Calculated properties

ScZrC$_{2}$ in R$\bar{3}$m, #166 was studied in SevenNet-0 (machine-learned potential), where its bulk elastic modulus equals 205 GPa.